Simulation summary

[r²SCAN + transition-state theory with r²SCAN vibrations] tetragonal HfAl₃ (I4/mmm), stoichiometric composition, Strukturbericht D0_22 (remark: this method missed its lab check on diffusion in compounds; a lower path may exist): Ea of Al net-transport diffusivity (not tracer) at 300 °C, ∥ c = 2.36 eV, log10 of the mass-transport (non-tracer) diffusion coefficient of Al along the c axis in cm²/s at 100 °C = -33.1, log10 of the mass-transport (non-tracer) diffusion coefficient of Al along the c axis in cm²/s at 300 °C = -22.0, log10 of the mass-transport (non-tracer) diffusion coefficient of Al along the c axis in cm²/s at 400 °C = -18.9, frequency factor D0 for net transport of aluminum along c, as distinct from tracer diffusion = 0.06 cm²/s, c-axis diffusion activation volume of Al for net transport, not tracer diffusion = 0.39 atomic volumes